First-principles data

the decomposition of CHNH2* into CHNH* and H* over Ni/Si-terminated NiSi(010) (lattice constants ordered b < a < c) was studied in r2SCAN+rVV10//rev-vdW-DF2 (remark: the same calculation in rev-vdW-DF2 missed its lab check), where its activation barrier from the adsorbed reactant equals 0.89 eV.
Within RPBE//rev-vdW-DF2, the surface reaction CH2CHCCH2_ads → CH2CHCCH_ads + H_ads on single-crystal Ir(211) is found to have an activation barrier from the adsorbed reactant of 0.81 eV.
Within r2SCAN+rVV10//rev-vdW-DF2, the reaction cyclo[CCCHCHCH]* → CCHCHCHC* on Mo(110) precovered with 10.7 O per nm² (A = 1.12 nm²) (remark: the same calculation in rev-vdW-DF2 missed its lab check on clean surfaces' barriers; the layer has a lower arrangement that the search missed; the barrier may be far too high, as the path may not begin at the reactant's lowest pose; the layer rearranges into a higher form than its reference, and a lower one may exist) is found to have an activation barrier from the adsorbed reactant of 1.09 eV and an energy of the transition state less that on the clean surface, both relative to the gas of 1.41 eV.
Within optB88-vdW//rev-vdW-DF2, the reaction Ta(HBr)(NH)Br3* → Ta(NH)Br3* + HBr* on N-terminated ε-TaN(10-11) (remark: the same calculation in rev-vdW-DF2 missed its lab check) is found to have an activation barrier from the adsorbed reactant of 0.08 eV.
the reaction CH2C(O)CHC(C)O* → CH2C(O)CHCO* + C* on Co(0001) was studied in rev-vdW-DF2 (remark: this method missed its lab check), where its activation barrier from the adsorbed reactant equals 0.93 eV.
Within RPBE//rev-vdW-DF2, the surface reaction CH3CNHCH3_ads → CH3CNHCH2_ads + H_ads on single-crystal Ru(10-15) is found to have an activation barrier from the adsorbed reactant of 0.91 eV.
Within r2SCAN+rVV10//rev-vdW-DF2, splitting of Al(CH3)2ClF* into Al(CH3)ClF* and CH3* on Al-terminated γ-TiAl(110) (remark: the same calculation in rev-vdW-DF2 missed its lab check; the slab's lower magnetic state isn't used) is found to have an activation barrier from the adsorbed reactant of 0.79 eV.
the reaction Rh(CH3C(O)CHC(CH2)O)(CO)2* → Rh(CO)2* + CH3C(O)CHC(CH2)O* on Rh(211) was studied in r2SCAN+rVV10//rev-vdW-DF2 (remark: the same calculation in rev-vdW-DF2 missed its lab check; an earlier saddle may be higher; the slab's lower magnetic state isn't used), where its activation barrier from the adsorbed reactant equals 0.65 eV.
Within rev-vdW-DF2, the reaction C2H6* → 2 CH3* on Mo/N-terminated β-Mo2N(001) (remark: this method missed its lab check) is found to have an activation barrier from the adsorbed reactant of 2.34 eV and an energy of the transition state relative to the gas-phase reactant of 2.01 eV.
CHNH* → HCN* + H* on the Si/Ti-terminated C54-TiSi2(131) surface (lattice parameters a < b < c) was studied in RPBE//rev-vdW-DF2, where its activation barrier from the adsorbed reactant equals 1.06 eV.
Within rev-vdW-DF2, the reaction cyclo[C(CH3)CH2CH2CHCH]* → MeCpH* + H* on Pt(111) (MeCpH: 1-methylcyclopentadiene) (remark: this method missed its lab check) is found to have an activation barrier from the adsorbed reactant of 0.69 eV.
*Al(C2H5)I2 → *Al(C2H5)I + *I on the Al/Sc-terminated Al3Sc(111) facet was studied in optB88-vdW//rev-vdW-DF2 (remark: the same calculation in rev-vdW-DF2 missed its lab check), where its activation barrier from the adsorbed reactant equals 0.13 eV and its energy of the transition state relative to the gas-phase reactant equals -2.25 eV.
the reaction CH3CH2CH2* → CH3CH2CH* + H* on Ni(111) was studied in optB88-vdW//rev-vdW-DF2 (remark: the same calculation in rev-vdW-DF2 missed its lab check), where its activation barrier from the adsorbed reactant equals 0.44 eV.
the reaction cyclo[CH(SiCl)CHCHCHCH]* → cyclo[CH(Si)CHCHCHCH]* + Cl* on Mo/Si-terminated tetragonal MoSi2(110) was studied in rev-vdW-DF2 (remark: this method missed its lab check; the saddle is mainly another motion than the bond's breaking), where its activation barrier from the adsorbed reactant equals 0.62 eV.
surface decomposition of SiHI* to SiI* + H* on the Si termination of tetragonal-phase WSi2(112) was studied in RPBE//rev-vdW-DF2 (remark: the barrier may be too low, as DFT didn't follow the whole path), where its activation barrier from the adsorbed reactant equals 0.58 eV.
Within RPBE//rev-vdW-DF2, the reaction Al(N(CH3)2)2(EtCp)* → Al(N(CH3)2)2* + (EtCp)* on Al/Co-terminated CoAl(110) is found to have an activation barrier from the adsorbed reactant of 0.11 eV and an energy of the transition state relative to the gas-phase reactant of -0.54 eV.